PtCoIr$_{2}$ [No. 160] by PBEsol+DMFT → highest long-lived on-site d-electron moment in the paramagnetic (PM) phase 0.807 μB, maximum instantaneous local moment of a d shell 1.632 μB, quasiparticle mass renormalisation 1.650
ZnV$_{4}$C$_{2}$S (11$\bar{2}$0) surface [No. 187], 4.5 Å film by PBEsol+DMFT → highest long-lived on-site d-electron moment in the paramagnetic (PM) phase 0.204 μB, maximum instantaneous local moment of a d shell 1.843 μB, quasiparticle mass renormalisation 1.215
ZrCoCu2 [Fmmm] by PBEsol+DMFT → highest long-lived on-site d-electron moment in the paramagnetic (PM) phase 0.057 μB, maximum instantaneous local moment of a d shell 1.380 μB, quasiparticle mass renormalisation 1.099
PtPdFe$_{6}$ [No. 123] by PBEsol+DMFT → highest long-lived on-site d-electron moment in the paramagnetic (PM) phase 2.060 μB, maximum instantaneous local moment of a d shell 2.527 μB
Co$_{8}$NbMg$_{3}$ [No. 156], neutral missing Co atom (site 4 of 4), 36-atom cell by PBEsol+DMFT → highest long-lived on-site d-electron moment in the paramagnetic (PM) phase 0.656 μB, maximum instantaneous local moment of a d shell 1.806 μB
MnCs$_{2}$F$_{5}$ [No. 123] by PBEsol+DMFT (remark: not the ground state) → highest long-lived on-site d-electron moment in the paramagnetic (PM) phase 3.918 μB, maximum instantaneous local moment of a d shell 3.968 μB
tavorite-type HFeSO$_{5}$, neutral missing S atom, 32-atom cell by PBEsol+DMFT (remark: not the ground state) → highest long-lived on-site d-electron moment in the paramagnetic (PM) phase 4.757 μB, maximum instantaneous local moment of a d shell 4.779 μB
SnNiMn [No. 216], substitutional Al impurity at the Ni site, 1 in 8 by PBEsol+DMFT → highest long-lived on-site d-electron moment in the paramagnetic (PM) phase 3.554 μB, maximum instantaneous local moment of a d shell 3.705 μB
gallium(II) sulfide (GaS) [No. 166], substitutional Ni impurity at the Ga site, 1 in 14 by PBEsol+DMFT → highest long-lived on-site d-electron moment in the paramagnetic (PM) phase 0.798 μB, maximum instantaneous local moment of a d shell 1.087 μB
Cu$_{2}$MnRb$_{2}$Te$_{4}$ [No. 12] by PBEsol+DMFT → highest long-lived on-site d-electron moment in the paramagnetic (PM) phase 3.786 μB, maximum instantaneous local moment of a d shell 3.903 μB
Co$_{2}$IrRu$_{2}$ [No. 160], substitutional Au impurity at the Co site (next to 6 Co and 6 Ru), 25% Au by PBEsol+DMFT → highest long-lived on-site d-electron moment in the paramagnetic (PM) phase 0.605 μB, maximum instantaneous local moment of a d shell 1.623 μB
TiCu$_{2}$Rb$_{2}$Te$_{4}$ [No. 21] by PBEsol+DMFT → highest long-lived on-site d-electron moment in the paramagnetic (PM) phase 0.000 μB, maximum instantaneous local moment of a d shell 1.559 μB
rock-salt chromium nitride, substitutional In impurity at the Cr site, 1 in 16 by PBEsol+DMFT (remark: not the ground state) → highest long-lived on-site d-electron moment in the paramagnetic (PM) phase 2.679 μB, maximum instantaneous local moment of a d shell 2.928 μB
Al$_{5}$Co$_{6}$Ge [No. 65], substitutional Cu impurity at the Co site (14-fold site), 16.7% Cu by PBEsol+DMFT → highest long-lived on-site d-electron moment in the paramagnetic (PM) phase 0.299 μB, maximum instantaneous local moment of a d shell 1.341 μB
PdK$_{2}$O$_{2}$ [No. 36], substitutional Sr impurity at the K site (18-fold site), 1 in 12 by PBEsol+DMFT → highest long-lived on-site d-electron moment in the paramagnetic (PM) phase 0.382 μB, maximum instantaneous local moment of a d shell 0.905 μB
B-vanadium pentoxide by PBEsol+DMFT → highest long-lived on-site d-electron moment in the paramagnetic (PM) phase 0.000 μB, maximum instantaneous local moment of a d shell 1.462 μB